DFT results

orthorhombic TaMoSe4 [#59]
functional: DFT-LDA
remark: doubtful
density of states N(E) averaged over approximately EF ± 0.4 eV: 0.483 states/eV per atom

α-titanium(III) bromide, two-dimensional structure, 2L
functional: optB88-vdW
E_vac − EF: 5.12 eV